First-principles data

r2SCAN ΔSCF run on amorphous InGaZnO4 of low density (5.24 g/cm³), In atom (neighbours O at 2.07, 2.14, 2.16, 2.20, 2.28 and 2.60 Å; nearest metal Ga at 2.88 Å; 3.92 Å from the defect) at an O vacancy (charge +2; the missing O was bonded to 1 In, 1 Ga and 1 Zn; nearest metals Zn at 2.2 Å, Ga at 3.0 Å, Zn at 3.4 Å, In at 3.4 Å and Zn at 3.4 Å) (remark: not checked against measurements; a learned potential made the glass; the structure isn't a minimum in HSE06; includes a lasting rearrangement of the glass; without the cell's charged background, about 0.2 eV higher per unit of positive charge) finished: core-level In 3d binding-energy shift (relative to its element's mean in the defect-free film) = 0.34 eV
r2SCAN+rVV10 with HSE06 band edges run on h-BN in P63/mmc, interstitial P (remark: a lower state may be missing) finished: zero phonon line (hole capture at charge -1) = 2.90 eV, relaxation energy (hole capture at charge -1) = 0.69 eV, mean phonon energy (hole capture at charge -1) = 96 meV, lower bound on the Huang Rhys factor (hole capture at charge -1) = 7.2, classical barrier to nonradiative capture (hole capture at charge -1) = 1.77 eV, emission width at 300 K (hole capture at charge -1) = 0.62 eV
LAK on r2SCAN geometries run on amorphous InGaZnO_x (In/Ga/Zn molar ratio 2/1/1), O atom (neighbours Zn at 2.00 Å (which has 4 O), Zn at 2.04 Å (4 O), In at 2.07 Å (4 O), In at 2.43 Å (5 O); 3.27 Å from the defect) at an O vacancy (charge +1; the missing O was bonded to 2 In and 2 Zn; nearest metals In at 2.1 Å, Zn at 2.2 Å, In at 2.3 Å, Zn at 2.5 Å and Zn at 3.5 Å) (remark: not checked against measurements; a learned potential made the glass; it may ionize in a larger cell; this form is never the stable one in HSE06) finished: isotropic ¹⁷O hyperfine coupling = -47.3 MHz, principal ¹⁷O hyperfine value (smallest in size) = -35.6 MHz, principal ¹⁷O hyperfine value (middle in size) = -35.7 MHz, principal ¹⁷O hyperfine value (largest in size) = -70.6 MHz
GGA-PBEsol run on Σ7 (21-30)[0001] symmetric tilt grain boundary in hcp Ru (remark: the same calculation in r2SCAN missed its lab check) finished: grain boundary energy = 1.959 J/m²
HSE06 on r2SCAN geometries run on amorphous InGaZnO_x (In/Ga/Zn molar ratio 1/1/4), O atom (bonded to 1 In and 3 Zn; 3.41 Å from the defect) at interstitial H (charge +1; as a hydroxyl; nearest metals Zn at 2.3 Å, Ga at 2.5 Å, Zn at 2.5 Å, In at 2.6 Å and Zn at 2.9 Å) (remark: such values missed their lab check; a learned potential made the glass; includes a lasting rearrangement of the glass) finished: quadrupole coupling C_Q of ¹⁷O = -2.78 MHz
r2SCAN+rVV10 run on Y/Ta co-doped tetragonal HfO2 (P42/nmc) with 6.25% Y and 6.25% Ta on the cation sites, stress-free, one quasi-random Hf28Y2Ta2O64 cell (remark: not checked against measurements; the tetragonal cell is distorted, and is tetragonal only on average) finished: shortest edge of the pseudocubic cell = 5.070 Å, middle edge of the pseudocubic cell = 5.072 Å, longest edge of the pseudocubic cell = 5.186 Å
ωB97M-V//ωB97X-D3(BJ) run on the gas-phase dissociative electron attachment e⁻ + Si(CH2tBu)(OMe)3 → Si(OMe)3⁻ + CH2tBu (remark: not checked against measurements) finished: thermochemical threshold energy at 0 K = 2.60 eV
LAK on r2SCAN geometries run on amorphous InGaZnO_x (In/Ga/Zn molar ratio 2/1/3), O atom (bonded to 1 In and 3 Zn; 3.32 Å from the defect) at interstitial H (charge -1; as H on metal; nearest metals Zn at 1.6 Å, Zn at 1.9 Å, Zn at 2.1 Å, Zn at 2.3 Å and Zn at 3.0 Å) (remark: such values missed their lab check; a learned potential made the glass; usually not the lowest form at this charge) finished: quadrupole coupling C_Q of ¹⁷O = 3.50 MHz
r²SCAN run on wurtzite GaN in P63mc, F on N's site, neutral, F relaxed off the site, like an interstitial beside a vacancy (remark: rough, as an atom is too loosely held to be harmonic) finished: stretching force constant between F and Ga (the nearest Ga among the neighbors of F and of its starting site) = 6.5 eV/Å², stretching force constant between F and Ga (the 2nd nearest Ga among the neighbors of F and of its starting site) = 4.7 eV/Å², stretching force constant between F and Ga (the 3rd nearest Ga among the neighbors of F and of its starting site) = 1.2 eV/Å², stretching force constant between F and N (the nearest N among the neighbors of F and of its starting site) = 4.0 eV/Å², stretching force constant between F and N (the 2nd nearest N among the neighbors of F and of its starting site) = 3.8 eV/Å², stretching force constant between F and Ga (the 4th nearest Ga among the neighbors of F and of its starting site) = 1.2 eV/Å²
r2SCAN on r2SCAN+rVV10 geometries run on bare W(110) slab, Cl atom (in Cl3MoO; bonded to Mo, and to 2 W of the surface) of the adsorbed product of the step MoOCl4 → MoOCl3* + Cl*, coverage 0.88 per nm² (remark: not fully relaxed in its magnetic state; the product may have lower forms) finished: Bader charge of Cl (ground state) = -0.62 e, Bader charge of Cl (with the core hole, counting its charge) = -0.08 e, adsorbate's gain of Bader electrons with the core hole (which overstates the charge transfer) = 0.61
TASK run on CrB-type WB (remark: not checked against measurements) finished: ballistic conductance per area (across the (001) plane) = 1.23 ×10¹⁵ S/m², ballistic conductance per area (across the (100) plane) = 0.905 ×10¹⁵ S/m², ballistic conductance per area (across the (010) plane) = 0.968 ×10¹⁵ S/m², ballistic conductance per area (across the (110) plane) = 0.925 ×10¹⁵ S/m², ballistic conductance per area (across the (101) plane) = 1.05 ×10¹⁵ S/m², ballistic conductance per area (across the (011) plane) = 1.19 ×10¹⁵ S/m²
r²SCAN run on Si substituting for Mo at the coincidence interface of tetragonal MoSi2(110) with Ta-terminated WC-type TaN(0001), substituting on the most compressed Mo site, one antisite atom per 0.71 nm², matched at 4:9 surface cells, rotated by 0.1°, TaN strained by 2.8% and 2.5% (remark: not checked against measurements; an idealized interface, with no sites tried inside the TaN) finished: segregation energy from a substitutional site in bulk MoSi2 (negative if bound) = -0.53 eV
transition-state theory on rev-vdW-DF2//r2SCAN+rVV10 run on otherwise Br-covered Si(001)-2×1, reaction SiHCl3(g) → SiHCl2* + Cl* (dissociative adsorption) at the two atoms of one dimer (bare Si and bare Si), 2.36 nm² cell (remark: r2SCAN+rVV10 missed its lab check on barriers) finished: log10 of the rate constant of crossing the barrier in s⁻¹ (from the adsorbed state, 800 °C) = 10.6, log10 of the rate constant of crossing the barrier in s⁻¹ (from the adsorbed state, 1000 °C) = 10.8
r²SCAN run on amorphous Ga-Zn oxide (Ga:Zn = 5:1), Ga atom (bonded to 5 O; 3.53 Å from the defect) at interstitial H (charge -1; as a hydroxyl; nearest metals Ga at 2.3 Å, Zn at 2.8 Å, Ga at 3.0 Å, Ga at 3.1 Å and Ga at 3.1 Å) (remark: not checked against measurements; a learned potential made the glass; metals trap two of the electrons, and in HSE06 such forms are almost never as stable as charge +1; without the cell's charged background, about 0.2 eV higher per unit of positive charge; with the core hole its sign may differ) finished: initial-state Ga 1s binding-energy shift (relative to its element's mean in the defect-free film) = -0.01 eV, initial-state Ga 1s binding-energy shift (relative to the same atom without the defect) = 0.12 eV
rev-vdW-DF2//r2SCAN+rVV10 run on Cu(111) (clean surface), 1-hexyne adsorbed, 0.88 nm² cell (remark: this method missed its lab check on desorption) finished: molecular adsorption energy (negative if bound) = -1.55 eV
ωB97M-V//ωB97X-D3(BJ) run on gas-phase dissociative electron attachment e⁻ + Rh(Me-amd)(cod) → Rh(cod) + Me-amd⁻, Me-amd: N,N'-dimethylacetamidinato, cod: 1,5-cyclooctadiene (remark: not checked against measurements) finished: thermochemical threshold energy at 0 K = 2.13 eV
GGA-PBEsol run on magnesium- and zirconium-codoped wurtzite GaN, with 4.17% and 4.17% of cation sites occupied, respectively, stress-free, one quasi-random Ga44Mg2Zr2N48 cell, uniform polarization reversal through the layered hexagonal structure (remark: not checked against measurements) finished: switching barrier = 393.5 meV per formula unit, energy of the reversed state relative to the start, with the dopants left in place = 0.9 meV per formula unit, spontaneous polarization (half the charge switched along c) = 130.5 μC/cm²
PBEsol ΔSCF on r2SCAN+rVV10 geometries run on hydroxylated (0001) surface of α-Al2O3 with a bridging OH density of 15.3 nm⁻², C atom (in C3H9Si; bonded to 3 H and Si; one of 3 alike) of the adsorbed product of the step O-H* + SiMe3Cl → O-SiMe3* + HCl, coverage 0.73 per nm² (remark: not checked against measurements; the product may have lower forms) finished: core-level C 1s binding-energy shift (relative to C bonded to 3 H and Si in gaseous SiMe3Cl) = -1.79 eV
transition-state theory with Eckart tunneling on PBE0-D3(BJ)//ωB97X-D3(BJ) run on gas-phase reaction SiCl(CH3)3 + cyclo[NHSiH2NHSiH2] → Si(CH3)3(NHSiH2NHSiH2Cl), second reactant: a molecular model of a silazane ring of two Si; surface modeled: silicon nitride (remark: not checked against measurements; a structure keeps a stray imaginary mode) finished: log10 of the rate constant in cm³ molecule⁻¹ s⁻¹ (100 °C, high-pressure limit) = -27.6, log10 of the rate constant in cm³ molecule⁻¹ s⁻¹ (200 °C, high-pressure limit) = -25.1, log10 of the rate constant in cm³ molecule⁻¹ s⁻¹ (300 °C, high-pressure limit) = -23.4, log10 of the rate constant in cm³ molecule⁻¹ s⁻¹ (400 °C, high-pressure limit) = -22.2
r2SCAN-D4//ωB97X-D3(BJ) run on gas-phase dissociative ionization e⁻ + MeNO2 → CH2NO2 + H⁺ + 2 e⁻, parent molecule: nitromethane finished: thermochemical threshold energy at 0 K = 17.65 eV
r²SCAN run on Rh3HfB in Pm-3m finished: lattice constant a = 4.096 Å
RPBE//r2SCAN+rVV10 run on hydroxylated α-quartz SiO2(0001) with 9.7 geminal silanols per nm², etch step (*O)2SiF(OH) + H2O(g) → (*O)SiF(OH)2 + *OH (H2O breaking the Si-O back bond), 1.44 nm² cell (remark: not checked against measurements) finished: adsorption energy before reaction (negative if bound) = -0.21 eV, reaction energy (from the separated reactants to the product) = 0.49 eV, reaction energy (from the separated reactants to the product, at the best site found) = 0.25 eV
r2SCAN + Boltzmann transport with a constant mean free path run on ZnNi3B2 in C2/m, r2SCAN structure, axes b < c < a (remark: this method missed its lab check; the bands' parts of the mean Hall coefficient nearly cancel, so unequal scattering could change even its sign) finished: ordinary weak-field Hall coefficient at 295 K (negative if electron-like) (averaged over directions) = 0.215 ×10⁻¹⁰ m³/C
optB88-vdW//rev-vdW-DF2 run on Si2H6 coadsorbed with a pre-existing N(CH3)2 adlayer (3.7 per nm²) on Si-terminated C54-TiSi2(111), 1.36 nm² cell (remark: the same calculation in rev-vdW-DF2 missed its lab check on clean surfaces; an adsorbed state may be short-lived; it may split as it lands; it binds differently on the clean surface) finished: change in adsorption energy from the clean surface (positive if weaker) = 0.07 eV
GGA-PBEsol run on Au monovacancy on the mixed Al–Au termination of P21/m AuAl(10-1), ideal cut, lowest-energy termination, cell with β = 92° (remark: the same calculation in r2SCAN missed its lab check on pure metals' adatoms; a lower path may exist; this ideal face wouldn't be stable in equilibrium) finished: migration barrier (along [010]) = 0.55 eV, activation energy of diffusion, formation plus migration (along [010], stoichiometric crystal at 300 °C) = 1.07 eV, migration barrier (across [010]) = 1.04 eV, activation energy of diffusion, formation plus migration (across [010], stoichiometric crystal at 300 °C) = 1.56 eV
ωB97M-V without VV10//ωB97X-D3(BJ) run on gaseous Si(CF3)2, name: bis(trifluoromethyl)silicon (remark: not checked against measurements) finished: mean static electronic polarizability = 8.94 Å³
ωB97M-V//ωB97X-D3(BJ) run on fragmentation pathway [CF3CH2CH3]⁺ → CH3CHCF3 + [H]⁺ (gas phase), parent molecule: 1,1,1-trifluoropropane (remark: not checked against measurements) finished: dissociation energy at 0 K = 6.21 eV
r²SCAN run on Ag substituting for Al at the Σ5 (210)[001] symmetric tilt grain boundary in L12 Al3Sc, one solute atom per 1.12 nm² (remark: not checked against measurements) finished: Rice-Wang change in the work of separation per solute atom (negative if embrittling) (solute at its most stable site on either fracture surface) = 0.39 eV, change in the work of separation per area (solute at its most stable site on either fracture surface) = 0.06 J/m², free-surface segregation energy from a substitutional site in bulk Al3Sc (negative if bound) (solute at its most stable site on either fracture surface) = -0.20 eV
RPBE//rev-vdW-DF2 run on Mo5Si3 in I4/mcm, (101) facet, outer planes as cut: Mo/Si/Mo/MoSi at depths of 0.0/0.4/0.6/0.8 Å, axes: 9.7 × 9.7 × 4.9 Å (remark: not checked against measurements) finished: work function = 4.3 eV
RPBE//rev-vdW-DF2 run on dissociation of adsorbed MoF3 into adsorbed MoF2 and F on Mo(321) finished: activation barrier from the adsorbed reactant = 0.01 eV
HSE06 ΔSCF run on Al2SiO5 on GaN(0001), Si atom (bonded to 3 O at 1.58 to 1.62 Å and 1 N at 1.76 Å; 0.7 Å into the amorphous Al2SiO5 from the interface at the N face (000-1) of GaN) in a stack (remark: atoms' shifts narrowly missed their lab check; one small model of the interface; the frozen core made Si's shifts 12% too large in test molecules) finished: core-level Si 2p binding-energy shift (relative to the mean line inside the amorphous Al2SiO5) = -0.46 eV
PBEsol + transition-state theory with r2SCAN vibrations run on AlSc in Pm-3m, stoichiometric crystal (remark: the same calculation in r2SCAN missed its lab check on diffusion in compounds; a lower path may exist) finished: Arrhenius activation energy at 300 °C of the net-transport (not tracer) diffusivity of whole formula units = 3.08 eV, log10 of the net-transport (not tracer) diffusivity of whole formula units in cm²/s at 100 °C = -40.4, log10 of the net-transport (not tracer) diffusivity of whole formula units in cm²/s at 300 °C = -25.9, log10 of the net-transport (not tracer) diffusivity of whole formula units in cm²/s at 400 °C = -21.9